Simulation summary

Compound; System; Theory; Remark; Result
interstitial O atom in the subsurface layers of the Co/Si-terminated CoSi₂(110) slab; O coverage 4.9 atoms/nm² (4 per cell), most weakly bound atom at its most stable subsurface site within 2.15 Å of the surface, the rest staying adsorbed; rev-vdW-DF2; a whole plane shifted sideways, so it may depend on the slab's size; "largest shift in a host atom's position caused by all oxygen atoms in the cell 0.73 Å; substrate distortion energy E_dist per cell from all oxygen atoms combined 3.58 eV"
subsurface C interstitial in Si/Ti-terminated C54-TiSi₂(131); a < b < c convention, 1.4 C nm⁻², most stable subsurface site at a depth of 2.15–4.3 Å; rev-vdW-DF2; -; "maximum displacement of the host atoms 0.27 Å; lattice distortion energy of the host 1.00 eV"
interstitial Cl atom in the subsurface layers of the Al/Co-terminated CoAl(110) slab; Cl areal density 1.5 nm⁻², energetically preferred site between 2.15 and 4.3 Å deep; rev-vdW-DF2; magnetic, but relaxed without spin; "maximum displacement of the host atoms 1.13 Å; lattice distortion energy of the host 3.87 eV"
the transition state for diffusion of S into the Si-terminated ZrSi2(021) surface; axes c < a < b, 1.6 S atoms/nm², between its most stable site up to 2.58 Å deep and that 2.58 to 5.16 Å deep; rev-vdW-DF2; the saddle leads to a state with a displaced host atom; "maximum displacement of the host atoms 0.51 Å; lattice distortion energy of the host 1.84 eV"